When MoGaGe in P3₂12 is calculated with r²SCAN, the field gradient Vzz (Mo) is -3.91 ×10²¹ V/m², the field gradient's asymmetry (Mo) is 0.22, the quadrupole coupling size (Mo) is 2.08 MHz, the highest NQR line (Mo) is 0.618 MHz, the field gradient Vzz (Ga) is -6.81 ×10²¹ V/m² and the field gradient's asymmetry (Ga) is 0.32. When RaCuO₂ in Cmcm is calculated with r²SCAN shifted to the HSE06 gap, the refractive index at long wavelengths is 2.24, the electronic permittivity is 5.03, the refractive index at 589 nm is 2.45, the birefringence at long wavelengths is 0.867, the birefringence at 589 nm is 1.260 and the onset of direct absorption at 1 per μm is 3.14 eV.